| Formula | Space group | System | Method | Result |
|---|---|---|---|---|
| Li4NH | I41/a | - | DFT-PBEsol | average electronic part of the relative permittivity 5.352; orientationally averaged refractive index in the long-wavelength limit 2.313 |
| Nb3MoCN2 | I4mm, No. 107 | (100) slab, film 8.7 angstroms in thickness | DFT-PBEsol | DOS near E<sub>F</sub> (about ±0.2 eV) 0.618 states/eV per atom |
| Cd2SeSO8 | Pm | - | DFT-PBE | formation energy -1.10 eV per atom |
| SnGe<sub>2</sub>CSi<sub>8</sub> | Cm, monoclinic | - | DFT-r2SCAN | volume per atom 19.6 Å³/atom |